{"formula": "gaseous Co(NH2)", "case": "name: amidocobalt", "xc": "ωB97M-V//ωB97X-D3(BJ)", "remark": "spin-contaminated", "Co 4s weight in the hole orbital created by vertical ionization [%]": 52, "Co 3d weight in the hole orbital created by vertical ionization [%]": 41, "N 2p weight in the hole orbital created by vertical ionization [%]": 5, "r_rms (ionized orbital, vertical ionization) [angstrom]": 1.4}